Calculations on K3CoO3 (P63/m) with hybrid DFT (HSE06) yield a largest magnitude of the magnetisation integrated over one Co-centred atomic sphere of 2.72 Bohr magnetons and a largest magnitude of the magnetisation integrated over one O-centred atomic sphere of 0.32 Bohr magnetons.
Calculations on the Hf-Nb compound HfNb₃ (Cmcm) with DFT (r2SCAN) yield an average QTAIM charge of Hf of 0.67 e and an average QTAIM charge of Nb of -0.22 e.